Crystal & Symmetry & Functional & net magnetisation M of the isolated layer [μB per formula unit] \\
\hline
C30H34Co2N4O8 & P-1 & r2SCAN+rVV10 & 6 \\